Computed values

* chalcopyrite CaGeN2: TASK theoretical excess of the least direct gap over the band gap in TASK 0.00 eV